First-principles data

vdW-DF-C09 gives a V_Hf⁰ center (site 2 of 3) in Hf2Se3 in No. 163 (supercell of 40 atoms) a D(E) averaged from about 0.4 eV below to about 0.4 eV above E_F of 0.403 states/eV per atom.
AM05 predicts that Ti2Zr2MoC5 in No. 160 has a D(E) averaged from about 0.4 eV below to about 0.4 eV above E_F of 0.275 states/eV per atom.
PBEsol gives a neutral O vacancy in Hf6O in P-31m (28-atom cell) a D(E) averaged from about 0.4 eV below to about 0.4 eV above E_F of 0.706 states/eV per atom.
rVV10 predicts that Sr2AgCu3P4 in P-4m2 has a D(E) averaged from about 0.4 eV below to about 0.4 eV above E_F of 0.354 states/eV per atom.
HSEsol gives Ti6Sn2O in No. 164 a D(E) averaged from about 0.4 eV below to about 0.4 eV above E_F of 0.609 states/eV per atom.
r2SCAN gives a V_Ag⁰ center in Sr4Ag in No. 221 (supercell of 35 atoms) a D(E) averaged from about 0.4 eV below to about 0.4 eV above E_F of 1.031 states/eV per atom.
HSE06 gives RhPtAg in P4/nmm a D(E) averaged from about 0.4 eV below to about 0.4 eV above E_F of 0.580 states/eV per atom.
PBEsol gives a Co_V⁰ center in VCo2Ga3 in No. 123 (supercell of 24 atoms) a D(E) averaged from about 0.4 eV below to about 0.4 eV above E_F of 0.722 states/eV per atom, a degree of spin polarisation around E_F of -9.06 %, a net μ_spin per cell of 1.675 μ_B and a max. atomic spin moment m_s of 0.924 μ_B.
r2SCAN gives an Y_Sn center in A15 Mo3Sn in No. 223 (site fraction 1/8) a D(E) averaged from about 0.4 eV below to about 0.4 eV above E_F of 0.566 states/eV per atom.
r²SCAN+rVV10 predicts that a Ru_Zr center (12-fold site) in Zr5Te4 in No. 87 (site fraction 1/15) has a D(E) averaged from about 0.4 eV below to about 0.4 eV above E_F of 0.597 states/eV per atom.
rev-vdW-DF2 predicts that a Sn_Ga center (site 1 of 3) in La2Pt3InGa4 in No. 21 (site fraction 1/12) has a D(E) averaged from about 0.4 eV below to about 0.4 eV above E_F of 0.524 states/eV per atom.
PBEsol gives a neutral W-on-Cu antisite in WPt2Cu in P4/mmm (32-atom cell) a D(E) averaged from about 0.4 eV below to about 0.4 eV above E_F of 0.539 states/eV per atom.
rMS-RPBEl predicts that Li substituting for Mo in alpha-MoB2 in P6/mmm (1 in 18) has a D(E) averaged from about 0.4 eV below to about 0.4 eV above E_F of 0.453 states/eV per atom.
rev-vdW-DF2 predicts that a neutral Ti-on-Te antisite (next to 3 Hf) in a sheet of Hf2TiTe6 (27-atom cell) has a D(E) averaged from about 0.4 eV below to about 0.4 eV above E_F of 0.658 states/eV per atom.
optB88-vdW gives a neutral S-on-Se antisite (next to 3 Mo) in NbMo3S4Se4 in P-6m2 (36-atom cell) a D(E) averaged from about 0.4 eV below to about 0.4 eV above E_F of 0.229 states/eV per atom.
r²SCAN+SOC predicts that a V_Ti⁰ center (7-fold site) in Ti2Ni2Sn in No. 136 (supercell of 40 atoms) has a D(E) averaged from about 0.4 eV below to about 0.4 eV above E_F of 0.606 states/eV per atom.